Computed values

| Compound | System | Theory | Remark | Result |
|---|---|---|---|---|
| amorphous form of InGaZnO₄ | O atom (bonded to 1 In, 1 Ga and 1 Zn; 3.48 Å from the defect) at interstitial H (charge +1; as a hydroxyl; nearest metals Zn at 2.3 Å, In at 2.5 Å, In at 2.6 Å, Ga at 2.8 Å and Zn at 3.0 Å) | LAK on r2SCAN geometries | such values missed their lab check; a learned potential made the glass | C_Q (e²qQ/h) of ¹⁷O 5.07 MHz |
| amorphous In-Ga oxide (In:Ga = 1:2) | O atom (bonded to 1 In and 2 Ga; 3.21 Å from the defect) at an O vacancy (charge 0; the missing O was bonded to 2 In and 1 Ga; nearest metals Ga at 1.6 Å, In at 1.9 Å, In at 2.4 Å, Ga at 3.0 Å and Ga at 3.4 Å) | HSE06 on r2SCAN geometries | such values missed their lab check; a learned potential made the glass | C_Q (e²qQ/h) of ¹⁷O 6.04 MHz |
| amorphous In-Ga-Zn oxide (In:Ga:Zn = 2:1:1) | O atom (bonded to 2 In and 2 Zn; 2.86 Å from the defect) at an O vacancy holding one H (charge -1; as H on metal; the missing O was bonded to 1 In, 1 Ga and 2 Zn; nearest metals In at 1.8 Å, Zn at 2.0 Å, Zn at 2.3 Å, Ga at 2.7 Å and Ga at 3.5 Å) | HSE06 on r2SCAN geometries | such values missed their lab check; a learned potential made the glass; it may ionize in a larger cell; metals trap two of the electrons, and in HSE06 such forms are almost never as stable as charge +1 | C_Q (e²qQ/h) of ¹⁷O 2.42 MHz |
| a-In-Zn-O (cation ratio In:Zn = 1:1) | O atom (bonded to 3 In and 1 Zn at 1.90 to 2.32 Å), defect-free, quenched sample 2 | HSE06 on r2SCAN geometries | such values missed their lab check; a learned potential made the glass | C_Q (e²qQ/h) of ¹⁷O 1.55 MHz |
| a-In-Zn-O (cation ratio In:Zn = 1:5) | O atom (bonded to 4 Zn; 3.81 Å from the defect) at an O vacancy (charge +2; the missing O was bonded to 4 Zn; nearest metals Zn at 2.0 Å, Zn at 2.4 Å, Zn at 2.4 Å, Zn at 2.5 Å and Zn at 3.2 Å) | HSE06 on r2SCAN geometries | such values missed their lab check; a learned potential made the glass; includes a lasting rearrangement of the glass | C_Q (e²qQ/h) of ¹⁷O 2.20 MHz |
| amorphous phase of In-Ga-Zn-O with 5:1:6 cation stoichiometry | O atom (bonded to 1 In and 3 Zn at 2.00 to 2.10 Å), defect-free, quenched sample 1 | LAK on r2SCAN geometries | such values missed their lab check; a learned potential made the glass | C_Q (e²qQ/h) of ¹⁷O 2.62 MHz |
| amorphous phase of In-Ga-Zn-O with 5:1:3 cation stoichiometry | O atom (bonded to 3 In and 1 Zn at 1.97 to 2.20 Å), defect-free, quenched sample 1 | r2SCAN with semicore states | such values missed their lab check; a learned potential made the glass | C_Q (e²qQ/h) of ¹⁷O 1.23 MHz |
| amorphous In-Ga oxide (In:Ga = 1:1) | O atom (bonded to 3 Ga; 3.73 Å from the defect) at interstitial H (charge -1; as a hydroxyl; nearest metals Ga at 2.4 Å, Ga at 2.5 Å, In at 2.7 Å, In at 2.7 Å and Ga at 2.7 Å) | LAK on r2SCAN geometries | such values missed their lab check; a learned potential made the glass; metals trap two of the electrons, and in HSE06 such forms are almost never as stable as charge +1; includes a lasting rearrangement of the glass | C_Q (e²qQ/h) of ¹⁷O 5.15 MHz |
| amorphous In-Ga-Zn oxide (In:Ga:Zn = 2:2:1) | O atom (bonded to 1 In, 2 Ga and 1 Zn at 1.94 to 2.36 Å), defect-free, quenched sample 4 | r2SCAN with semicore states | such values missed their lab check; a learned potential made the glass | C_Q (e²qQ/h) of ¹⁷O 3.64 MHz |
| amorphous form of Ga₂O₃ | O atom (bonded to 3 Ga; 2.88 Å from the defect) at interstitial H (charge -1; as a hydroxyl; nearest metals Ga at 2.4 Å, Ga at 2.4 Å, Ga at 2.5 Å, Ga at 2.8 Å and Ga at 3.2 Å) | HSE06 on r2SCAN geometries | such values missed their lab check; a learned potential made the glass; metals trap two of the electrons, and in HSE06 such forms are almost never as stable as charge +1; includes a lasting rearrangement of the glass | C_Q (e²qQ/h) of ¹⁷O 6.76 MHz |
| amorphous In-Ga-Zn oxide (In:Ga:Zn = 2:1:2) | O atom (bonded to 1 In and 3 Zn at 1.98 to 2.11 Å), defect-free, quenched sample 4 | r2SCAN | such values missed their lab check; a learned potential made the glass | C_Q (e²qQ/h) of ¹⁷O -3.91 MHz; electric field gradient asymmetry parameter 0.54 |
| amorphous In-Zn oxide (In:Zn = 1:3) | O atom (bonded to 1 In and 3 Zn; 3.56 Å from the defect) at an O vacancy holding one H (charge +1; as H on metal; the missing O was bonded to 1 In and 3 Zn; nearest metals In at 1.9 Å, Zn at 2.0 Å, Zn at 2.0 Å, Zn at 2.3 Å and Zn at 3.4 Å) | LAK on r2SCAN geometries | such values missed their lab check; a learned potential made the glass; includes a lasting rearrangement of the glass | C_Q (e²qQ/h) of ¹⁷O 4.02 MHz |
| a-In-Ga-O (cation ratio In:Ga = 2:1) | O atom (bonded to 1 In and 2 Ga; 3.05 Å from the defect) at an O vacancy (charge +2; the missing O was bonded to 3 In and 1 Ga; nearest metals In at 2.1 Å, Ga at 2.1 Å, In at 2.4 Å, In at 2.7 Å and Ga at 3.1 Å) | HSE06 on r2SCAN geometries | such values missed their lab check; a learned potential made the glass | C_Q (e²qQ/h) of ¹⁷O 4.18 MHz |
| amorphous In-Ga-Zn oxide (In:Ga:Zn = 1:3:6) | O atom (bonded to 1 Ga and 2 Zn; 3.81 Å from the defect) at interstitial H (charge -1; as H on metal; nearest metals Zn at 1.6 Å, Zn at 1.6 Å, In at 2.7 Å, Zn at 3.1 Å and Zn at 3.2 Å) | LAK on r2SCAN geometries | such values missed their lab check; a learned potential made the glass; usually not the lowest form at this charge; includes a lasting rearrangement of the glass | C_Q (e²qQ/h) of ¹⁷O 5.19 MHz |
| amorphous phase of In-Ga-Zn-O with 2:1:3 cation stoichiometry | O atom (bonded to 2 In and 2 Zn; to 3 In and 2 Zn without the defect; 2.69 Å from the defect) at an O vacancy (charge +2; the missing O was bonded to 1 In and 2 Zn; nearest metals Zn at 2.2 Å, Zn at 2.3 Å, In at 2.4 Å, Zn at 3.1 Å and In at 3.1 Å) | r2SCAN | such values missed their lab check; a learned potential made the glass | C_Q (e²qQ/h) of ¹⁷O -2.39 MHz; electric field gradient asymmetry parameter 0.56 |
| a-In-Ga-O (cation ratio In:Ga = 3:1) | O atom (bonded to 2 In and 1 Ga at 1.86 to 2.14 Å), defect-free, quenched sample 3 | HSE06 on r2SCAN geometries | such values missed their lab check; a learned potential made the glass | C_Q (e²qQ/h) of ¹⁷O 5.67 MHz |
| amorphous phase of In-Ga-Zn-O with 4:2:3 cation stoichiometry | O atom (bonded to 1 In, 2 Ga and 1 Zn; 2.98 Å from the defect) at an O vacancy (charge 0; the missing O was bonded to 2 In and 1 Ga; nearest metals Ga at 1.6 Å, In at 1.8 Å, In at 1.9 Å, In at 3.1 Å and Ga at 3.3 Å) | r2SCAN | such values missed their lab check; a learned potential made the glass | C_Q (e²qQ/h) of ¹⁷O -3.45 MHz; electric field gradient asymmetry parameter 0.86 |
| amorphous phase of In-Ga-Zn-O with 3:1:2 cation stoichiometry | O atom (of a hydroxyl; neighbours Zn at 2.02 Å (which has 4 O), In at 2.13 Å (5 O), In at 2.38 Å (5 O); H at 0.970 Å; 0.97 Å from the defect) at interstitial H (charge +1; as a hydroxyl; nearest metals Zn at 2.5 Å, In at 2.5 Å, Zn at 2.7 Å, In at 2.8 Å and Ga at 3.5 Å) | HSE06 on r2SCAN geometries | such values missed their lab check; a learned potential made the glass; includes a lasting rearrangement of the glass | C_Q (e²qQ/h) of ¹⁷O -5.99 MHz; electric field gradient asymmetry parameter 0.60 |
| amorphous phase of In-Ga-Zn-O with 1:2:1 cation stoichiometry | O atom (bonded to 3 Ga; 2.31 Å from the defect) at interstitial H (charge +1; as a hydroxyl; nearest metals In at 2.7 Å, Ga at 2.9 Å, In at 2.9 Å, Ga at 3.2 Å and Ga at 3.3 Å) | HSE06 on r2SCAN geometries | such values missed their lab check; a learned potential made the glass; includes a lasting rearrangement of the glass | C_Q (e²qQ/h) of ¹⁷O 5.54 MHz |
| amorphous phase of In-Ga-Zn-O with 1:4:1 cation stoichiometry | O atom (bonded to 1 In and 2 Ga; 2.94 Å from the defect) at an O vacancy (charge 0; the missing O was bonded to 1 In and 2 Ga; nearest metals Ga at 1.3 Å, Ga at 1.6 Å, In at 2.2 Å, In at 3.4 Å and Ga at 3.4 Å) | r2SCAN | such values missed their lab check; a learned potential made the glass | C_Q (e²qQ/h) of ¹⁷O 4.34 MHz; electric field gradient asymmetry parameter 0.17 |
| a-In-Zn-O (cation ratio In:Zn = 1:2) | O atom (bonded to 3 In and 2 Zn at 2.10 to 2.30 Å), defect-free, quenched sample 2 | r2SCAN | such values missed their lab check; a learned potential made the glass | C_Q (e²qQ/h) of ¹⁷O -1.95 MHz; electric field gradient asymmetry parameter 0.76 |
| amorphous form of In₂O₃ | O atom (bonded to 3 In at 2.11 to 2.15 Å), defect-free, quenched sample 4 | r2SCAN | such values missed their lab check; a learned potential made the glass | C_Q (e²qQ/h) of ¹⁷O 5.53 MHz; electric field gradient asymmetry parameter 0.28 |
| amorphous phase of In-Ga-Zn-O with 1:1:4 cation stoichiometry | O atom (bonded to 1 Ga and 2 Zn; 3.25 Å from the defect) at an O vacancy holding one H (charge -1; as H on metal; the missing O was bonded to 1 Ga and 2 Zn; nearest metals Ga at 1.9 Å, Zn at 2.0 Å, Zn at 2.5 Å, Zn at 3.5 Å and Zn at 3.6 Å) | r2SCAN | such values missed their lab check; a learned potential made the glass; metals trap two of the electrons, and in HSE06 such forms are almost never as stable as charge +1; includes a lasting rearrangement of the glass | C_Q (e²qQ/h) of ¹⁷O 5.33 MHz; electric field gradient asymmetry parameter 0.47 |